Task: estimate the r²SCAN result for a two-dimensional (2D) nanosheet of ordered GaSe0.5S0.5 (remark: doubtful).
Answer: ionization energy 6.4 eV